Calculated properties

[WC] Ni3Au2In2 (R-3m): DOS within ~0.2 eV of EF = 0.582 states/eV per atom
[DFT (r2SCAN)] RaBe2P2 (I4/mmm), (100) surface, 5.6 Å film: electron affinity (EA) = 3.6 eV
[HISS] (110)-oriented Ti2Ru3Ni2Al3 surface (P4mm), 8.5 Å film: work function φ = 4.7 eV
[DFT (r2SCAN)] (100)-oriented Ta2NbW5 surface (I4/mmm), 11.3 Å film: surface energy σ = 3.2 J/m^2
[DFT (r2SCAN)] ZrTiN (Pmn21), C substituting for N, 1 in 8: energy of substitution = 1.9 eV
[DFT-LDA] In2Ga4P3As3 (P1), neutral As-on-In antisite (next to 4 As), 24-atom cell, from the pure elements (remark: doubtful: it includes the strain energy of another functional's geometry): E_form = 1.5 eV
[DFT (r2SCAN)] (110)-oriented ordered Mg0.5Zn0.5La surface (Fm-3m), 5.4 Å film: work function φ = 3.1 eV
[r²SCAN+SOC] (100)-oriented SrZn2InGa surface (I4mm), 8.8 Å film (remark: doubtful: it includes the strain energy of another functional's geometry): surface energy σ = 0.9 J/m^2
[DFT (r2SCAN)] (11-20)-oriented Ti3NbC2N2 surface (R3m), 7.6 Å film: calculated bandgap = 0.0 eV
[DFT (r2SCAN)] Co3Ni8 (C2/m): speed of sound (longitudinal, polycrystalline) = 6.207 km/s, aggregate shear-wave velocity VS = 3.314 km/s, elastic Debye temperature θD = 502.1 K
[hybrid DFT (HSE06)] (010)-oriented Sr2ScZrO6 surface (P2_1/c), 5.8 Å film: DOS within ~0.2 eV of EF = 0.744 states/eV per atom
[EAM (force field)] (101)-oriented TiW2 surface (I4/mmm), 11.9 Å film: surface energy σ = 2.4 J/m^2